[PBEsol] Fe2Co3 (space group R-3m), (10-11) surface, 6.4 Å film (remark: not the ground state): density of states within about 0.2 eV of the Fermi energy = 1.065 states/eV per atom, spin polarisation near the Fermi level = -64.61 %, highest spin moment of any atom = 2.735 μB
[HSE06] TaPt2 (space group Cmcm, #63), (001) facet, 11.8 Å thick: density of states within about 0.2 eV of the Fermi energy = 0.386 states/eV per atom
[r²SCAN-L] Co4Al5Si (space group C2/m): density of states within about 0.2 eV of the Fermi energy = 0.567 states/eV per atom
[r2SCAN] YbPdPb (space group P-62m, #189), (10-10) facet, 6.8 Å thick (remark: doubtful): density of states within about 0.2 eV of the Fermi energy = 3.752 states/eV per atom
[BEEF-vdW] Fe6SiGe2 (space group P-62m): density of states within about 0.2 eV of the Fermi energy = 0.616 states/eV per atom, spin polarisation near the Fermi level = -57.11 %, highest spin moment of any atom = 2.287 μB
[PBEsol] Pd3Ni (space group P6_3/mmc, #194), (0001) facet, 6.6 Å thick: density of states within about 0.2 eV of the Fermi energy = 1.819 states/eV per atom, spin polarisation near the Fermi level = -70.18 %, highest spin moment of any atom = 1.035 μB
[SCAN+rVV10] Ti4Mo (space group I4/m, #87): density of states within about 0.2 eV of the Fermi energy = 1.512 states/eV per atom
[BLYP] CaZnAl (space group Imm2, #44): density of states within about 0.2 eV of the Fermi energy = 0.413 states/eV per atom
[LDA] Ir3Zn7 (space group C2/m, #12): density of states within about 0.2 eV of the Fermi energy = 0.283 states/eV per atom
[v2-sregTM] ordered In0.2Ga0.8P0.2Sb0.8 (space group R3m, #160): density of states within about 0.2 eV of the Fermi energy = 0.051 states/eV per atom
[r²SCAN-L] AgCu2Al (space group Pmmn, #59): density of states within about 0.2 eV of the Fermi energy = 0.330 states/eV per atom
[vdW-DF3-opt1] Mg2InBi (space group Pmmn, #59), (100) facet, 8.0 Å thick (remark: doubtful): density of states within about 0.2 eV of the Fermi energy = 0.415 states/eV per atom
[HSE06] Ca3Zn2Si4 (space group C2/m), (010) surface, 6.1 Å film (remark: doubtful: the cell's symmetry or starting geometry may have kept it from a lower structure): density of states within about 0.2 eV of the Fermi energy = 0.283 states/eV per atom
[r²SCAN+rVV10] Ti2Ru3Ni2Al3 (space group P4mm, #99), (110) facet, 8.5 Å thick: density of states within about 0.2 eV of the Fermi energy = 0.511 states/eV per atom
[HSE06] dinickel silicide (Ni2Si) (space group P-62m, #189), (10-10) facet, 5.5 Å thick: density of states within about 0.2 eV of the Fermi energy = 0.318 states/eV per atom
[r²SCAN+SOC] RhIn2 (space group Fm-3m, #225), (111) facet, 10.9 Å thick: density of states within about 0.2 eV of the Fermi energy = 0.543 states/eV per atom
[PBEsol] CoFe2Se4 (space group C2/m, #12), (010) facet, 8.7 Å thick: density of states within about 0.2 eV of the Fermi energy = 0.781 states/eV per atom, spin polarisation near the Fermi level = -33.94 %, highest spin moment of any atom = 1.674 μB
[PBEsol] HfPdIn (space group P-62m, #189), (10-10) facet, 19.7 Å thick: density of states within about 0.2 eV of the Fermi energy = 0.670 states/eV per atom
[r²SCAN+SOC] HfTi2C3 (space group I4/mmm, #139): density of states within about 0.2 eV of the Fermi energy = 0.124 states/eV per atom
[HSE06] ScAg2Zn (space group P4mm, #99), (110) facet, 9.4 Å thick: density of states within about 0.2 eV of the Fermi energy = 0.498 states/eV per atom
[r2SCAN] NbRh2Al (space group P4/mmm, #123), (110) facet, 8.1 Å thick: density of states within about 0.2 eV of the Fermi energy = 0.802 states/eV per atom
[HSE06] PdAuIn2, (110) film, about 12 Å thick, with Sb for the outermost In (remark: doubtful): density of states within about 0.2 eV of the Fermi energy = 0.226 states/eV per atom
[HSEsol+SOC] 211 MAX phase Ta2AlC, (10-10) facet, 10.6 Å thick: density of states within about 0.2 eV of the Fermi energy = 0.315 states/eV per atom
[HSE06] V4Ru4Ni5 (space group I4/m, #87), (100) facet, 4.6 Å thick: density of states within about 0.2 eV of the Fermi energy = 0.556 states/eV per atom
[HSE06] Co2ZnSi, (110)-oriented slab, around 11 Å in thickness, indices relative to the ordered structure's axes, outermost Co exchanged for Ni: density of states within about 0.2 eV of the Fermi energy = 0.292 states/eV per atom, spin polarisation near the Fermi level = 9.45 %
[HSE06] Mg2Rh2Al (space group P4/mbm, #127), (100) facet, 12.6 Å thick: density of states within about 0.2 eV of the Fermi energy = 0.284 states/eV per atom
[HSE06] ScIrGa2 (space group P2_1/m, #11), (001) facet, 9.6 Å thick: density of states within about 0.2 eV of the Fermi energy = 0.252 states/eV per atom
[PBEsol] V4AgGaC2 (space group P-6m2, #187), (11-20) facet, 7.2 Å thick: density of states within about 0.2 eV of the Fermi energy = 0.877 states/eV per atom
[r²SCAN+rVV10] Sr3Al2Ge2 (space group Immm, #71), (010) facet, 12.0 Å thick: density of states within about 0.2 eV of the Fermi energy = 0.387 states/eV per atom
[r2SCAN] BaYCo4P4 (space group P4/mmm, #123), (101) facet, 14.1 Å thick: density of states within about 0.2 eV of the Fermi energy = 0.542 states/eV per atom
[r2SCAN] Pd5Ag (space group Cmmm, #65): density of states within about 0.2 eV of the Fermi energy = 1.362 states/eV per atom
[PBEsol] Sc3NiZn2 (space group P4/mmm, #123), (110) facet, 4.6 Å thick: density of states within about 0.2 eV of the Fermi energy = 1.225 states/eV per atom